Computed values

Crystal & Case & Functional & Remark & Result \\
\hline
β-Si$_3$N$_4$(0001) surface with OH and NH densities of 6.0 and 6.0 nm⁻², respectively & reaction O-[C3H9Si]* + MoCl5 → O-MoCl4* + [C3H9Si]Cl at a full inhibitor layer of (dimethylamino)trimethylsilane (bound by SiMe3(NMe2) + H* → SiC3H9* + C2H7N; 2.0 per nm²), 1.50 nm² cell & HSE06-D3(BJ)//r2SCAN+rVV10 & not checked against measurements; from a constrained structure, not a true saddle; its electronic state is in doubt; the slab has a lower form & transition-state energy referenced to the reactants at infinite separation 2.07 eV; activation energy E$_a$ referenced to the adsorbed state 2.65 eV \\
wet chemical oxidation of the Ge-Si bond in SiGe (cluster model GeH$_2$(SiH$_3$)-SiH$_3$) by aqueous HOCl & 3 further explicit waters, etchant at 1 mol/L, one-step oxidation & ωB97M-V/SMD//B3LYP-D4 & this method missed its lab check; ωB97M-V's barriers for Ge and SiGe are far above those from measured etch rates & Gibbs free energy of activation ΔG‡ at 25 °C for the greatest climb from the reactants or any previously reached minimum 103.0 kJ mol⁻¹; log10 of the pseudo-first-order Eyring rate constant per bond in s⁻¹ at 25 °C and 1 mol/L etchant -5.3; log_10 of the second-order transition-state theory rate constant per bond in M⁻¹ s⁻¹ (25 °C, dilute limit) -5.3 \\
wurtzite ZnO with Li on 8.33% of the cation sites and Al on 8.33% of the cation sites & stress-free, one quasi-random Zn40Li4Al4O48 cell & r2SCAN+rVV10 & - & cell volume normalized per cation site 22.88 Å^3; c/a ratio 1.604; internal parameter u averaged over the cell 0.3822 \\
amorphous indium zinc oxide with an atomic In:Zn ratio of 2:1 & O atom (bonded to 3 In and 1 Zn; 3.36 Å from the defect) at an O vacancy (charge +2; the missing O was bonded to 3 In and 1 Zn; nearest metals Zn at 1.9 Å, In at 2.1 Å, In at 2.4 Å, In at 2.9 Å and In at 3.3 Å) & LAK on r2SCAN geometries & such values missed their lab check; a learned potential made the glass; includes a lasting rearrangement of the glass & C_Q(¹⁷O) 2.34 MHz \\